Calculations on a (001) surface slab of ZrIr2Si (~10 Å thick, indexed on the ordered crystal's axes, outermost Ir replaced by Ru) with MS-PBEl yield a work function of 3.4 eV.

Calculations on TaV5W6 (001) in Immm (6.5 Å slab) with HSE yield a work function of 5.0 eV.

Calculations on the (110) surface of Mg4ScZn5 in P4/mmm (6.9 Å film) with HSE (remark: doubtful: the cells may differ in a second way, such as a distortion that only some of them made, so their differences needn't come from the stated change) yield a work function of 4.0 eV.

With HSE03+SOC, we obtain for a (11-20) film of Co2NiSi3 (about 8 Å thick ({110} on the underlying cubic axes), with Mn for the outermost Co) a work function of 4.8 eV.

Calculations on the (110) surface of VPt in P4/mmm (13.2 Å film) with GGA-PBEsol yield a work function of 4.8 eV.

Calculations on the (10-10) surface of Ti2TaC2N in P-3m1 (5.3 Å film) with WC yield a work function of 3.7 eV.

With GGA-PBEsol, we obtain for Fe2Pt4Pd3 (100) in C2/m (8.2 Å slab) a work function of 4.8 eV.

With GGA-PBEsol, we obtain for VCrRuGa (110) in F-43m (6.3 Å slab) (remark: doubtful) a work function of 4.7 eV.

With r²SCAN, we obtain for CaIrB (100) in C2/m (10.5 Å slab) a work function of 4.1 eV.

With r²SCAN, we obtain for TiCuSb (001) in I4/mmm (20.1 Å slab) a work function of 3.7 eV.

Calculations on hexagonal Laves phase HfFe2 (10-10) (12.6 Å slab) with r²SCAN yield a work function of 3.9 eV.

With r²SCAN, we obtain for MgLaSi2 (110) in I41/amd (6.0 Å slab) a work function of 3.5 eV.